First-principles data

Within DFT-HSE06, orthorhombic CuGa₃P₂Se₂ (space group Cmm2, orthorhombic) is found to have a calculated least direct gap of 1.31 eV, a density of 4.81 g/cm³ and an energy above competing phases of 44 meV/atom.
triclinic copper tungsten oxide Cu₂WO₄ (space group P1̄, triclinic) was studied in DFT-HSE06, where its energy of formation equals -1.39 eV per atom.
Within Meep, on r²SCAN, Pt2Sn3 (space group P63/mmc) (gap: HSE06, wavelength: 193, period: 100, width: 30, height: 150) is found to have a wire-grid extinction ratio at 193 nm of 17.3 dB and a wire-grid transmittance at 193 nm of 29 %.
Within Slack's formula on r²SCAN+U's elastic constants, double perovskite LiLa₂MoO₆ is found to have a lattice thermal conductivity at 300 K by Slack's formula of 3.77 W/(m K).
orthorhombic calcium hafnium nitride CaHf₃N₄ (space group Cmmm, orthorhombic) was studied in DFT-r2SCAN, where its calculated band gap equals 0.00 eV.
Cu2CoTeO6 (space group I212121) was studied in r²SCAN+U+rVV10, where its shear modulus equals 63 GPa and its Young's modulus equals 169 GPa.
A (112̄0)-oriented surface of trigonal barium zinc oxide BaZn₇O₈ (space group P3m1, trigonal) was studied in DFT-r2SCAN, where its surface energy equals 0.30 J/m².
Within r²SCAN+rVV10, hexagonal copper tantalum oxide Cu₃Ta₇O₁₉ (space group P6₃/m, hexagonal) is found to have an energy of formation of -2.71 eV per atom.
Within r²SCAN+rVV10, tetragonal RbAg₂AsS₄ (space group I4̄2m, tetragonal) is found to have a density of 4.40 g/cm³, an energy above competing phases of -6 meV/atom and a cohesive energy of 3.28 eV/atom.
Sr2Mg5Ag5 (space group Pmmm) was studied in linear response in r²SCAN, where its electron-phonon coupling λ equals 0.32.
Within DFT-r2SCAN, monoclinic CaSnSiO₅ (space group C2/c, monoclinic) is found to have an electronic permittivity by r2SCAN of 3.21.
Within DFT-r2SCAN, a (010)-oriented surface of orthorhombic Ca-Au-Al compound CaAu₁₀Al₂ (space group Fmmm, orthorhombic) is found to have a surface energy of 0.81 J/m².